Calculated properties

hybrid DFT (HSE06) gives K2O (space group I4/m) a calculated smallest direct band-gap energy E_g,dir of 1.23 eV, a theoretical density of 1.61 g/cm3 and a decomposition energy ΔE_d (compound minus competing phases) of 59 meV/atom. Measurements on K2O (cubic, Fm-3m) find a density of 2.32 g/cm³ (293 K, listed as specific gravity).
HSE06+D3 gives MgH2SO4F2 (space group Pnma) a calculated smallest direct band-gap energy E_g,dir of 8.26 eV, a theoretical density of 2.30 g/cm3 and a decomposition energy ΔE_d (compound minus competing phases) of 39 meV/atom.